Calculated properties

At the r2SCAN+rVV10 level, Bi_4 cluster on graphene (most stable flat-lying geometry) shows a shortest Bi-Bi bond length in the cluster of 2.93 Å, a d_min to surface C of 3.55 Å, a net atomic charge summed over the cluster, Bader method of 0.07 e, a Σm_Hirshfeld over the cluster atoms (spin only) of 0.0 μ_B and an adhesion energy of the cluster to the support, without cluster relaxation energy (positive = attractive) of 0.61 eV. At the r2SCAN+rVV10 level, the reaction MoO2Br2 → MoO2Br2* (between the inhibitors) at a full inhibitor layer of bis(dimethylamino)dimethylsilane (bound by SiMe2(NMe2)2 → SiC6H17N2* + ½ H2; 2.0 per nm²) on bare Mo(110) (1.54 nm² cell) (remark: not checked against measurements; the adsorbed precursor is ionized, so this holds only at about one per cell; the inhibitors move aside, over an unknown barrier; the top may be a constrained point on the way into the layer) shows an energy barrier with respect to the adsorbed state of 0.13 eV. According to r2SCAN+rVV10, a lone chromium adatom on monolayer MoS2 has a minimum adatom–S distance at the TS of the lowest-barrier hop of 2.43 Å, an adatom height at the transition state of the easiest hop, relative to the clean surface's outermost atom of 1.84 Å, a q_Bader(TS), lowest-barrier hop of 0.62 e and a magnitude of the adatom's Hirshfeld spin moment at the transition state of the lowest-barrier hop of 4.90 μ_B. At the ωB97X-D3(BJ) level, gaseous SnH2(OMe)2⁺ (doublet, cation of: dihydridodimethoxotin) shows a tin–hydrogen distance (centre to ligand) of 1.676 Å, a shortest centre–ligand Sn–O bond distance of 1.908 Å, a longest Sn–O distance from the central atom to a ligand of 2.197 Å, a bond angle ∠(H–Sn–H) of 129 degrees, a narrowest H–Sn–O angle of 96 degrees and a max. bond angle H-Sn-O of 115 degrees. At the dielectric-dependent range-separated hybrid r2SCAN level, substitutional Cl on the S site in freestanding 1T-HfS2 monolayer shows a most stable charge state for EF at midgap of 1 e, a highest thermodynamically stable charge state of 1 e and a most negative stable charge state of 0.00 e. According to HISS, interstitial H in amorphous InGaZnO4 (mean over sites) (remark: a learned potential made the glass; not checked against measurements; some of its traps are shallow in r2SCAN, and may ionise in a larger cell) has an E_rel of OH next to two trapped electrons (charge -1, hydride taken as zero) of -0.18 eV. At the PBEsol on r2SCAN+rVV10 geometries level, N substituting for O at the 180° domain wall on (100) in ferroelectric orthorhombic (Pca2_1) ZrO2 (with the tetragonal pattern reversed and the polar layers in register, charge -1, defect at (0.25, 0.25, 0.25) of the non-polar parent's cell, 4-fold O site, one defect per 51 Å² of wall, wall moving with oxygen crossing the cation plane) (remark: not checked against measurements) shows an energy barrier for moving the defect-free domain wall over the same wall area of 0.086 eV. At the PBEsol on rescaled r2SCAN geometries level, the Mg-O pair (Mg on Cu's site and interstitial O) in Cu (space group Fm-3m) (108-site supercell, 4.07 Å apart, sharing 1 host neighbour, O beside 6 Cu) (remark: not checked against measurements) shows an Eb (positive if bound) of 0.016 eV. According to r2SCAN+rVV10, (3-aminopropyl)triethoxysilane adsorbed on TiN(111), with a full layer of O in the places of the next N, and H on one O in three (0.62 intact molecules per nm²) (remark: an idealized termination; at best metastable, as a reacted form is lower in r2SCAN+rVV10) has an E_def(surface) of 0.48 eV, an adsorbate preparation energy of 0.12 eV, an adsorbate-slab interaction energy, excluding deformation energies of -2.49 eV and a dispersion component of the adsorption energy from the nonlocal correlation functional of -0.75 eV. At the r2SCAN on r2SCAN+rVV10 geometries level, reacted PF5 (split into F4HOP (with OH from the slab, with no bond to the surface) and F (on Si)) on α-cristobalite SiO2(101) with 4.9 single silanols per nm² (coverage 0.61 per nm²) (remark: other products may be lower) shows an adsorbate-induced vacuum level shift relative to the adsorbate-free surface of 0.36 eV. At the transition-state theory on optB88-vdW//r2SCAN+rVV10 level, the reaction Mo(NtBu)2(NMe2)2 → Mo(NtBu)2(NMe2)* + NMe2* (Mo(NtBu)2(NMe2)2 = bis(tert-butylimido)bis(dimethylamido)molybdenum) at a full inhibitor layer of butanal (bound by butanal → C4H7O* + ½ H2; 4.0 per nm²) on bare (110) face of tungsten (1.48 nm² supercell, gas pressure 10 Pa) (remark: not checked against measurements; a structure isn't fully relaxed; from a constrained structure, not a true saddle; the inhibitors move aside, over an unknown barrier; with estimated vibrations) shows a log10 of the rate constant from the adsorbed state in s⁻¹ at 250 °C of -36.3. According to DLPNO-CCSD(T)/CBS//B3LYP-D4 plus ωB97M-V/SMD solvation with no outer waters, the aqueous equilibrium [GeCl4] + Cl⁻ + H2O ⇌ [GeCl5(H2O)]⁻ (remark: the same calculation in ωB97M-V/SMD missed its lab check; the method's mean absolute error on like measurements is 9.5 log units) has a base-10 logarithm of the binding constant K at 25 °C of -2.5.